## amorphous Al0.9Mg0.1O1.45 on GaN
r2SCAN meta-GGA results
remark: a learned potential made the glass
ρ (insulator): 2.83 g cm⁻³
ε_inf (insulator): 2.60